Computed values

Mg3NiPt2Sn3 (P3m1) was studied in DFT-r2SCAN, where its width of the hyperbolic energy window equals 0.00 eV, its chroma in the L*a*b* color space equals 23, its CIELAB lightness equals 83, its CIELAB a* equals 0.00, its b* component in CIE L*a*b* color space equals 23 and its smallest principal plasma frequency ħω_p equals 6.30 eV.